## MnP-type WP, (001)-oriented surface, outermost layer P, subsurface W
r2SCAN results
specific surface energy: 2.3 J/m^2